HISS run on Ba2CrNbS6 in Fm-3m (remark: not the ground state) finished: mean atomic volume = 22.2 Å³ per atom
PBEsol run on InHg2AgTe4 in I-42m finished: mean atomic volume = 33.7 Å³ per atom
PBEsol run on ordered Sc0.6Al0.4N in Immm finished: mean atomic volume = 10.1 Å³ per atom
r2SCAN run on Ga2AlP3 in C222 finished: mean atomic volume = 20.4 Å³ per atom